First-principles data

gaseous PtS2⁻, doublet, anion of: platinum disulfide by ωB97X-D3(BJ) → min. Pt-S distance (centre to ligand) 2.115 Å, largest Pt–S separation between centre and ligand 2.137 Å, θ(S–Pt–S) 180 °